DFT results

Crystal & Space group & Functional & Remark & Result \\
\hline
Cu₂SiO₄ & R3̄ & r2SCAN+U & - & maximum atomic magnetic moment μ_max 0.73 μ_B; saturation magnetic polarisation Js 0.00 T; ferromagnetic stabilization energy relative to the lowest competing magnetic order -2 meV per magnetic atom \\
Ni₂Mn₃O₈ & P4₃2₁2 & r2SCAN meta-GGA & - & maximum atomic magnetic moment μ_max 2.43 μ_B; saturation magnetic polarisation Js 0.00 T; ferromagnetic stabilization energy relative to the lowest competing magnetic order -58 meV per magnetic atom \\
ReFeNi₂ & P1̄ & r2SCAN meta-GGA & the magnetic order is undecided & maximum atomic magnetic moment μ_max 3.14 μ_B; saturation magnetic polarisation Js 1.02 T; modulus of the electron spin polarization P(EF) 32 % \\
Bi₂O₃(SeO₄) & P2₁ & r2SCAN meta-GGA & the magnetic order is undecided & maximum atomic magnetic moment μ_max 0.64 μ_B; saturation magnetic polarisation Js 0.04 T \\
MgV₂Se₄ & P2₁/m & r2SCAN+rVV10 & - & maximum atomic magnetic moment μ_max 1.93 μ_B; saturation magnetic polarisation Js 0.33 T; modulus of the electron spin polarization P(EF) 100 %; ferromagnetic stabilization energy relative to the lowest competing magnetic order 9 meV per magnetic atom \\
MnCoAs & F4̄3m & r2SCAN meta-GGA & - & maximum atomic magnetic moment μ_max 3.46 μ_B; saturation magnetic polarisation Js 0.82 T; modulus of the electron spin polarization P(EF) 98 %; ferromagnetic stabilization energy relative to the lowest competing magnetic order 105 meV per magnetic atom \\
Na₃Ni₂RuO₆ & Fddd & r2SCAN+U & - & maximum atomic magnetic moment μ_max 1.66 μ_B; saturation magnetic polarisation Js 0.00 T; ferromagnetic stabilization energy relative to the lowest competing magnetic order -48 meV per magnetic atom \\
FeScGeSe₅ & P1̄ & r2SCAN+rVV10 & - & maximum atomic magnetic moment μ_max 3.41 μ_B; ferromagnetic stabilization energy relative to the lowest competing magnetic order -284 meV per magnetic atom \\
Zr4MnBi2 & I4/mcm & r2SCAN meta-GGA & - & maximum atomic magnetic moment μ_max 2.65 μ_B; saturation magnetic polarisation Js 0.00 T; modulus of the electron spin polarization P(EF) 0.00 %; ferromagnetic stabilization energy relative to the lowest competing magnetic order -25 meV per magnetic atom \\
GdNiO₂ & C2/m & r2SCAN+U & - & maximum atomic magnetic moment μ_max 6.85 μ_B; saturation magnetic polarisation Js 0.00 T; ferromagnetic stabilization energy relative to the lowest competing magnetic order -7 meV per magnetic atom \\